Calculated properties

Calculations on the gas-phase reaction e + GeH2Br2 → GeHBr2 + H⁺ + 2e with ωB97M-V//ωB97X-D3(BJ) (remark: not checked against measurements) yield a thermochemical threshold energy at 0 K of 16.75 eV. Calculations on PH* + * → H* + P* on Al/Ni-terminated NiAl(110), with * a surface site with RPBE//rev-vdW-DF2 yield an activation barrier from the adsorbed reactant of 0.33 eV. With r2SCAN, we obtain for polar o-Hf0.5Zr0.5O2 with 6.25% of the cations replaced by Al and 1.56% of the O sites left vacant as compensation ((001) film, 0% biaxial strain, one Hf15Zr15Al2O63 SQS) (remark: not checked against measurements) a calculated band gap (counting any defect levels) of 4.07 eV. With r²SCAN+rVV10, we obtain for wurtzite Zn0.67Mg0.33O with Sr on 4.17% of the cation sites (stress-free, one quasi-random Zn30Mg16Sr2O48 cell) a mean Bader charge of Zn of 1.27 e, a mean Bader charge of Mg of 1.73 e, a mean Bader charge of Sr of 1.53 e and a mean Bader charge of O of -1.44 e. With optB88-vdW//rev-vdW-DF2, we obtain for the reaction Ru(EtCp)2* + O* → Ru(cyclo[C(CHCH3)CHCHCHCH])(EtCp)* + OH* on Ru(0001) (remark: this method puts whole depositions too far uphill) a reaction energy (each species adsorbed separately) of -1.15 eV. Calculations on HN(CH3)2 adsorbed on Si-terminated ZrSi2(021) (axes c < a < b) with rev-vdW-DF2 yield a shortest bond from adsorbate N to surface Si of 2.02 Å and a C-N bond length within the adsorbate of 1.49 Å. Calculations on the point defect Pd_Si in β-SiC (q = +2, n_def = 1 × 10²⁰ cm⁻³, no scattering by free carriers) with HSE06 (partly with r²SCAN force constants) + T-matrix and Boltzmann transport (remark: the same calculation in r2SCAN missed its lab check on dopants that give free carriers; from a small supercell, whose images affect the defect strongly) yield a mean phonon-defect scattering rate from the mass change alone (2 THz) of 0.64 ns⁻¹, a mean phonon-defect scattering rate from the mass change alone (3 THz) of 4.8 ns⁻¹, a mean phonon-defect scattering rate from the mass change alone (4 THz) of 30 ns⁻¹, a mean phonon-defect scattering rate from the mass change alone (6 THz) of 350 ns⁻¹, a mean phonon-defect scattering rate from the mass change alone (8 THz) of 89 ns⁻¹ and a mean phonon-defect scattering rate from the mass change alone (12 THz) of 58 ns⁻¹. Calculations on an adlayer of Cp on Si-terminated C54-TiSi2(111) (simulation cell of 1.82 nm² in the surface plane) with optB88-vdW//rev-vdW-DF2 (remark: not checked against measurements; the surface itself rearranges; at best metastable in rev-vdW-DF2) yield a mean formation energy per adsorbate (5.5 per nm², against CH4(g) and H2(g)) of 6.04 eV.